Q: What does MACE-MPA-0 (machine-learned potential) give for CaNd$_{2}$Ni$_{4}$Ga$_{2}$ in C2/m?
A: The elastic Debye temperature θ$_{D}$ is 261.9 K.

Q: What does DD-r²SCANH give for Mg$_{2}$Cd$_{4}$SSe$_{5}$ in Pm?
A: The calculated largest gap near E$_{F}$ is 2.640 eV and the calculated HOMO-LUMO gap is 2.640 eV.

Q: What does DFT (r2SCAN) give for the (001) silver(I) sulfite surface in P2$_{1}$/c (4.7 Å film)?
A: The VBM depth below vacuum is 6.09 eV.

Q: What does DFT (r2SCAN) give for the (11-20) Cd$_{4}$SnS$_{3}$Te$_{2}$ surface in R3m (8.3 Å film)?
A: The E$_{vac}$ − E$_{CBM}$ is 3.74 eV.

Q: What does MACE-MPA-0 (machine-learned potential) give for Na$_{2}$TaVSe$_{4}$ in P-6m2?
A: The B$_{0}$ is 54 GPa.

Q: What does DFT (r2SCAN) give for CaMgTaN$_{3}$ in P2$_{1}$/m?
A: The hole effective mass (harmonic mean over directions) is 0.821 m_0.

Q: What does DFT (r2SCAN) give for Nb$_{2}$WSiGe$_{5}$ in C2?
A: The ρ is 9.057 g/cm^3, the avg. NN distance r$_{NN}$ is 2.611 Å, the unit-cell edge length a is 4.884 Å, the b-axis length is 8.532 Å, the unit-cell parameter c is 6.695 Å and the β angle of the conventional unit cell is 90.10 °.

Task: estimate the DFT (PBEsol) result for Ag$_{2}$SiS$_{3}$ in P2$_{1}$/c.
Answer: unit-cell edge length a 6.498 Å, b-axis length 6.540 Å, unit-cell parameter c 13.07 Å and β angle of the conventional unit cell 117.5 °